Simulation summary

Calculations on the gas-phase reaction BMeF2 → BF2 + Me with ωB97M(2)//PBE0-D3(BJ) (remark: not checked against measurements) yield a bond dissociation enthalpy at 298 K of 462.7 kJ/mol.

Calculations on the gas-phase reaction SiMe3(NC4H8) → SiMe3 + NC4H8 (NC4H8: pyrrolidino) with r²SCAN-D4//PBE0-D3(BJ) (remark: not checked against measurements) yield a bond dissociation enthalpy at 298 K of 355.1 kJ/mol.